Calculated properties

YRhInAl₄ (P4/mmm) by SevenNet-l3i5 (machine-learned potential) => min. optical phonon freq. at Γ (imag. as negative) 72.44 cm⁻¹